DFT results

Calculations on the v_N–Be_B complex in hexagonal boron nitride (at the measured lattice, charge -1, spin 1/2, about C2v symmetry, nucleus: B with 3 N at 1.43 to 1.44 Å, 2.47 Å from the atom with the most spin) with HSE yield a ¹¹B quadrupolar coupling constant C_Q of 3.53 MHz, a quadrupole asymmetry parameter of 0.01, a spin density integrated over the atom's Voronoi cell of 0.049 electrons, a site-projected net spin of s character (PAW sphere) of 0.002 electrons and an integrated p spin density inside the atomic PAW sphere of 0.030 electrons.